| Formula | Case | Method | Remark | Result |
|---|---|---|---|---|
| Ru substituting for Si at the Σ5 (310)[001] symmetric tilt grain boundary in fluorite CoSi2 | one solute atom per 0.89 nm² | GGA-PBEsol | not checked against measurements; the fracture surfaces are metastable | Rice-Wang change in the work of separation per solute atom (negative if embrittling) (solute at its most stable site on either fracture surface) -1.25 eV |
| argon at the coincidence interface joining the (111) face of copper to the tantalum-terminated (0001) face of trigonal Ta2N | 1 solute per 0.72 nm², 13:9 surface unit cell match, twist angle 13.9°, Ta2N strain -1.2% and -1.2% | GGA-PBEsol | the same calculation in r2SCAN missed its lab check; an idealized interface, with no sites tried inside the Ta2N; the conductor would break within itself first | Rice-Wang change in the work of separation per solute atom (negative if embrittling) (solute on the Ta2N fracture surface) -5.49 eV |
| Ni-doped Rh(111)/bilayer graphene coincidence interface | 1 solute atom/0.81 nm², supercell matching 13:16 surface cells, rotation θ = 13.9°, ε(graphene) = -1.6%, -1.6% | rev-vdW-DF2 | the same calculation in r2SCAN missed its lab check; an idealized interface, with no sites tried inside the graphene | Rice-Wang change in the work of separation per solute atom (negative if embrittling) (solute on the Rh fracture surface) 0.00 eV |
| indium segregated at the Cu(111)∥Al-terminated wz-AlN(0001) coincidence interface | 1 solute per 0.72 nm², 13:9 surface unit cell match, twist angle 13.9°, AlN strain -2.2% and -2.2% | GGA-PBEsol | the same calculation in r2SCAN missed its lab check; an idealized interface, with no sites tried inside the AlN; the conductor would break within itself first | Rice-Wang change in the work of separation per solute atom (negative if embrittling) (solute on the Cu fracture surface) -1.02 eV |
| Ta→Rh substitution (Ta in place of Rh) at the Σ3 (111)[1-10] symmetric tilt GB in CsCl-structure RhAl | one impurity atom per 0.61 nm² | GGA-PBEsol | not checked against measurements; the fracture surfaces are metastable | Rice-Wang change in the work of separation per solute atom (negative if embrittling) (solute at its most stable site on either fracture surface) -0.67 eV |
| Co in the symmetric tilt Σ3(112)/[1-10] GB of fcc Ir | one impurity atom per 0.72 nm² | GGA-PBEsol | only its sign in r2SCAN was checked against measurements | Rice-Wang change in the work of separation per solute atom (negative if embrittling) (solute at its most stable site on either fracture surface) 0.02 eV |
| P-doped Cu(111)/bilayer graphene coincidence interface | 1 solute atom/0.66 nm², supercell matching 12:13 surface cells, rotation θ = 16.1°, ε(graphene) = -1.5%, -1.5% | rev-vdW-DF2 | the same calculation in r2SCAN missed its lab check; an idealized interface, with no sites tried inside the graphene | Rice-Wang change in the work of separation per solute atom (negative if embrittling) (solute on the Cu fracture surface) 0.00 eV |
| Pd solute at the Σ13 (431)/[-111] symmetrical tilt grain boundary of fcc Cu | one impurity atom per 0.98 nm² | GGA-PBEsol | only its sign in r2SCAN was checked against measurements | Rice-Wang change in the work of separation per solute atom (negative if embrittling) (solute at its most stable site on either fracture surface) 0.20 eV |
| Cl in place of Al at the coincident-lattice interface between the Al-terminated (001) face of θ-CuAl₂ and the Ta-terminated (0001) face of WC-type TaN | A = 1.08 nm² per solute, coincidence lattice of 3:15 surface meshes, azimuthal rotation 15°, TaN strained by 0.1% and -3.7% | r²SCAN | this method missed its lab check; an idealized interface, with no sites tried inside the TaN; the fracture surfaces are metastable; the host has moments that may be an artifact; the conductor would break within itself first | Rice-Wang change in the work of separation per solute atom (negative if embrittling) (solute on the CuAl2 fracture surface) -2.64 eV; change in the work of separation per area (solute on the CuAl2 fracture surface) -0.39 J/m² |
| Pd occupying Al sites at the (211) twin boundary of θ-CuAl2 | one impurity atom per 0.74 nm² | RPBE | not checked against measurements | Rice-Wang change in the work of separation per solute atom (negative if embrittling) (solute left where the cleavage finds it) 0.48 eV |
| interstitial F at the coincidence interface of tetragonal MoSi2(110) with Ru(0001) | one solute atom per 1.24 nm², matched at 7:19 surface cells, rotated by 4.2°, Ru strained by 1.6% and 1.3% | RPBE | the same calculation in r2SCAN missed its lab check; an idealized interface, with no sites tried inside the Ru; the conductor would break within itself first | Rice-Wang change in the work of separation per solute atom (negative if embrittling) (solute on the MoSi2 fracture surface) -4.18 eV |
| Bi at the Cu/rock-salt TaN coincidence interface (Cu(111) ∥ TaN(111), Ta-terminated) | 1 solute per 0.72 nm², 13:9 surface unit cell match, twist angle 13.9°, TaN strain -2.3% and -2.3% | RPBE | the same calculation in r2SCAN missed its lab check; an idealized interface, with no sites tried inside the TaN; the partner has distorted; the conductor would break within itself first | Rice-Wang change in the work of separation per solute atom (negative if embrittling) (solute on the TaN fracture surface) -3.06 eV |